First-principles data

Ta [Im-3m], interstitial H at the 1/2⟨111⟩ edge dislocation, Burgers vector 1/2⟨111⟩, line along ⟨112⟩, glide plane (110), one defect per 8.0 Å of line by PBEsol → H nearest-neighbour distance at the dislocation core 1.97 Å, Löwdin charge on H at the dislocation core -0.12 e, distance from the dislocation core center to the most stable site 2.4 Å, excess Voronoi volume of the lowest-energy site, evaluated in the undecorated dislocation core 5.8 %
gold [Fm-3m], H_i at the 1/2⟨110⟩ 60° dislocation, 1/2⟨110⟩(111) slip system, dislocation line along ⟨110⟩, one defect every 8.7 Å along the dislocation by PBEsol → H nearest-neighbour distance at the dislocation core 1.82 Å, Löwdin charge on H at the dislocation core -0.21 e, distance from the dislocation core center to the most stable site 6.0 Å, excess Voronoi volume of the lowest-energy site, evaluated in the undecorated dislocation core 2.3 %
zinc telluride [F-43m], H_i at the 30° Zn-core Shockley partial, Burgers vector 1/6⟨112⟩, line along ⟨110⟩, glide plane (111), core structure: glide set, unreconstructed, one defect per 17.3 Å of line by r2SCAN → d_min(H–X) in bulk, X = any neighboring atom, charge state +1 1.69 Å, Lowdin charge of H, bulk defect in charge state +1 -0.10 e